## Mg2TaN3 (space group Cc)
r²SCAN+rVV10 results
enthalpy of formation: -1.37 eV/atom

## V$_2$OsSi (space group Ama2)
DFT-r2SCAN results
enthalpy of formation: -0.56 eV/atom

## SrMgSn$_2$O$_6$ (space group C2/m)
DFT-HSE06 results
enthalpy of formation: -2.17 eV/atom

## ZrGeTe (space group P4/nmm)
r²SCAN+D4 results
enthalpy of formation: -0.91 eV/atom

## Ca$_2$Pb (space group P6$_3$/mmc)
DFT-r2SCAN results
enthalpy of formation: -0.70 eV/atom
expt.: Ca2Pb (Pnma): formation enthalpy = -212 kJ/mol (298 K)

## ScIrH3 (space group Cmcm)
DFT-r2SCAN results
enthalpy of formation: -0.65 eV/atom

## Ta$_2$BCl$_2$ (space group P$\bar{3}$m1)
DFT-r2SCAN results
enthalpy of formation: -1.17 eV/atom

## scheelite-type LiBiF$_4$
DFT-r2SCAN results
enthalpy of formation: -2.80 eV/atom

## TlBi(IO3)4 (space group Cc)
r²SCAN+rVV10 results
enthalpy of formation: -0.58 eV/atom

## Sr2GaNbO6 (space group I4/m)
r²SCANh results
enthalpy of formation: -2.99 eV/atom

## Zr3HgN (space group Pm-3m)
DFT-r2SCAN results
enthalpy of formation: -0.94 eV/atom

## Ba2SnH6 (space group R-3m)
DFT-r2SCAN results
enthalpy of formation: -0.14 eV/atom

## CoGe$_2$ (space group Cmce)
DFT-r2SCAN results
enthalpy of formation: -0.01 eV/atom

## La$_2$CSe (space group R$\bar{3}$m)
DFT-r2SCAN results
enthalpy of formation: -1.23 eV/atom

## CuZn$_2$GaS$_4$ (space group I$\bar{4}$)
DFT-r2SCAN results
enthalpy of formation: -0.84 eV/atom

## PdSeBr (space group P4$_2$/mmc)
r²SCAN+rVV10 results
enthalpy of formation: -0.40 eV/atom